According to PBEsol, B4As3Sb (space group Cm) (-1% biaxial strain in the (001) plane) has an a-axis lattice constant of 11.36 angstrom, a lattice parameter b of 3.425 angstrom, a c-axis length of 6.022 angstrom, a volumetric mass density of 5.606 g/cm3, a nearest-neighbor distance averaged over all atoms of 2.072 angstrom and a shortest bond length from B to its first coordination sphere of 2.033 angstrom.

At the PBE level, Sc2CuSiN4 (space group P-6m2) shows an a-axis lattice constant of 3.387 angstrom, a c-axis length of 9.477 angstrom, a volumetric mass density of 4.190 g/cm3 and a nearest-neighbor distance averaged over all atoms of 1.958 angstrom.

According to PBEsol, MoW3GeSi7 (space group Imm2) (+2.4% biaxial strain in the (001) plane) has an a-axis lattice constant of 4.660 angstrom, a lattice parameter b of 9.322 angstrom, a c-axis length of 7.804 angstrom, a volumetric mass density of 8.979 g/cm3, a nearest-neighbor distance averaged over all atoms of 2.576 angstrom and a shortest bond length from W to its first coordination sphere of 2.602 angstrom.

At the PBE level, Ir2RuTiO8 (space group Cmm2) (-1.6% uniaxial strain along [010]) shows an a-axis lattice constant of 6.444 angstrom, a lattice parameter b of 6.390 angstrom, a c-axis length of 6.271 angstrom, a volumetric mass density of 8.506 g/cm3, a nearest-neighbor distance averaged over all atoms of 1.965 angstrom and a shortest bond length from O to its first coordination sphere of 1.944 angstrom.